DFT results

Calculations on Te (No. 65) with PBEsol yield a density of electronic states g(E) within roughly 0.2 eV on either side of the Fermi level of 0.547 states/eV per atom and a mean carrier speed at the Fermi energy of 16.10 10⁵ m/s.
Calculations on the (11-20) surface of ZnSnAsSb (R3m) (6.4 Å film) with r2SCAN+SOC (remark: doubtful) yield a density of electronic states g(E) within roughly 0.2 eV on either side of the Fermi level of 0.196 states/eV per atom.